Computed values

We ran PBEsol on Ag₂PS₃ (silver hexathiohypodiphosphate) (space group Imm2) and found that its computed band gap is 0.0 eV.
We ran SOGGA on IrSb3 (space group Im-3) and found that its computed band gap is 0.3 eV.